DFT results

r2SCAN+rVV10 with HSE06 band edges predicts that the BiClTe/InSe vdW heterojunction (remark: this method failed a lab check: barrier for holes) has a valence band offset of InSe with respect to BiClTe of -0.466 eV.
r2SCAN+rVV10 with HSE06 band edges predicts that SrFI on PtTeS (remark: this method failed a lab check: barrier for holes) has a valence band offset of PtTeS with respect to SrFI of 0.774 eV.
r2SCAN+rVV10 with HSE06 band edges predicts that the MoxW1−xS2 (x = 0.75)/MoSTe vdW heterojunction (remark: this method failed a lab check: barrier for holes) has a valence band offset of MoSTe with respect to Mo0.75W0.25S2 of 1.34 eV.
r2SCAN+rVV10 with HSE06 band edges predicts that the Mg(OH)2/MoSe2 vdW heterojunction (remark: this method failed a lab check: barrier for holes) has a valence band offset of MoSe2 with respect to Mg(OH)2 of 0.109 eV.
r2SCAN+rVV10 with HSE06 band edges gives the MgBr2/Bi2Se3 vdW heterojunction (remark: this method failed a lab check: barrier for holes) a valence band offset of Bi2Se3 with respect to MgBr2 of 1.73 eV.
r2SCAN+rVV10 with HSE06 band edges gives MoTeS on PdSe2 (remark: this method failed a lab check: barrier for holes) a valence band offset of PdSe2 with respect to MoTeS of 0.200 eV.
r2SCAN+rVV10 with HSE06 band edges gives WTeS on TiNBr (remark: this method failed a lab check: barrier for holes) a valence band offset of TiNBr with respect to WTeS of -0.914 eV.
r2SCAN+rVV10 with HSE06 band edges predicts that the antimonene/PbI2 vdW heterojunction (remark: this method failed a lab check: barrier for holes) has a valence band offset of PbI2 with respect to antimonene of -1.91 eV.
r2SCAN+rVV10 with HSE06 band edges predicts that the MoTeS/MoS2 vdW heterojunction (remark: this method failed a lab check: barrier for holes) has a valence band offset of MoS2 with respect to MoTeS of -0.0142 eV.
r2SCAN+rVV10 with HSE06 band edges gives the ZrSeS/PtSe2 vdW heterojunction (remark: this method failed a lab check: barrier for holes) a valence band offset of PtSe2 with respect to ZrSeS of 0.340 eV.
r2SCAN+rVV10 with HSE06 band edges gives the LaOCl/SnS vdW heterojunction (remark: this method failed a lab check: barrier for holes) a valence band offset of SnS with respect to LaOCl of 3.02 eV.
r2SCAN+rVV10 with HSE06 band edges gives the WSe2/MoSi2N4 vdW heterojunction (remark: this method failed a lab check: barrier for holes) a valence band offset of MoSi2N4 with respect to WSe2 of -0.770 eV.
r2SCAN+rVV10 with HSE06 band edges predicts that SnS on GaS (remark: this method failed a lab check: barrier for holes) has a valence band offset of GaS with respect to SnS of -1.74 eV.
r2SCAN+rVV10 with HSE06 band edges gives LaOI on phosphorene (remark: this method failed a lab check: barrier for holes) a valence band offset of phosphorene with respect to LaOI of 1.62 eV.
r2SCAN+rVV10 with HSE06 band edges predicts that the HfSeS/MoxW1−xSe2 (x = 0.25) vdW heterojunction (remark: this method failed a lab check: barrier for holes) has a valence band offset of Mo0.25W0.75Se2 with respect to HfSeS of 0.765 eV.
r2SCAN+rVV10 with HSE06 band edges gives the MoSTe/MoTeSe vdW heterojunction (remark: this method failed a lab check: barrier for holes) a valence band offset of MoTeSe with respect to MoSTe of -0.929 eV.